Task: estimate the ωB97M-V/SMD//B3LYP-D4 result for the aqueous cleavage of the Ti-O bond of Ti(OH)3-OSi(OH)3 (a cluster model of a silicate of Ti) by water (hydrolytic cleavage in neat water with 3 additional explicit waters) (remark: this method missed its lab check; includes the metal's uptake of water; the metal may hold too few waters; forms with a further bridge, which can be much lower, were left out).
Answer: electronic complexation energy (reactant complex minus separated reactants) -69.5 kJ/mol, E$_{el}$(TS) − ΣE_el(isolated reactants) for Ti–O cleavage -30.4 kJ/mol and electronic energy of the product complex relative to the isolated reactants -39.1 kJ/mol

Task: estimate the ωB97M-V/SMD//B3LYP-D4 result for the aqueous cleavage of the B-O bond of [B(OH)F2-OSiH3]⁻ (a cluster model of borosilicate glass) by H3PO4 (extra explicit H2O: 3, etchant: 1 mol/L, mechanism: dissociative) (remark: this method missed its lab check).
Answer: electronic complexation energy (reactant complex minus separated reactants) -58.0 kJ/mol, electronic energy of the first transition state relative to the separated reactants (B-O breaks and H transfer) -2.1 kJ/mol, electronic energy of the intermediate relative to the separated reactants (with the bond broken and nothing in its place) -2.3 kJ/mol and electronic energy of the product complex relative to the isolated reactants -60.8 kJ/mol